Q: What does LDA give for InGaSSe [R3m] (+1.5% uniaxial strain along [11-20])?
A: The electron effective mass is 0.11 m_0.

Q: What does PBEsol give for a free-standing 2D crystal of ordered GeS₀.₅Se₀.₅?
A: The EA is 3.38 eV.

Task: estimate the r2SCAN result for CoFe2 [Fmmm] (-1% biaxial strain in the (001) plane).
Answer: net spin moment 2.42 μB/atom

Task: estimate the LDA result for cubic InTlNa₂ [F4̄3m].
Answer: calculated E_gap 0.00 eV

Task: estimate the PBEsol result for rhombohedral InAlO₃ [R3̄c] (keeping the ScInO₃ lattice).
Answer: electron effective mass 0.16 m_0

Q: What does HSE06@PBE give for tetragonal zirconium oxide [P4₂/nmc] (biaxially strained by +2.4% in the (001) plane)?
A: The calculated direct gap E_g,dir is 5.704 eV.
Measurements on ZrO2 (tetragonal, P42/nmc) find a smallest direct gap of 5.87 eV (film, nanostructure, 5 nm layers in Al2O3 nanolaminate, Al2O3 absorption subtracted, optical transmission and reflection).

Task: estimate the rev-vdW-DF2 result for monoclinic PdZrSe₄ [P2/m] (uniaxial strain ε = -2.4% along [001]).
Answer: cell volume per atom 22.4 Å^3/atom

Task: estimate the CHGNet 0.3.0+D3(BJ) (machine-learned potential) result for elpasolite cesium sodium lanthanum chloride.
Answer: cell volume per atom 33.1 Å^3/atom